Simulation summary

* missing O atom near the interface of a SiO2 film on Si(001), 5.9 Å into the amorphous SiO2 from interface 1, total charge 0, reaction: Si-Si + a free H atom → Si• + H-Si, or a bridge of H: r2SCAN (remark: one path at one site in one model; not checked against measurements) energy of the initial state relative to the neutral site alone and an isolated H atom -0.07 eV, relative energy of the final state, neutral site plus free H atom as reference -0.92 eV
* O vacancy near the amorphous SiO2/β-Ga2O3(-201) interface, 5.1 Å into the amorphous SiO2 from interface 1, total charge 0, reaction: Si-Si + a free H atom → Si• + H-Si, or a bridge of H: HSE06 (remark: one path at one site in one model; not checked against measurements) energy of the initial state relative to the neutral site alone and an isolated H atom 0.19 eV, transition-state energy with respect to the separated neutral site and free H atom 0.22 eV, relative energy of the final state, neutral site plus free H atom as reference -1.08 eV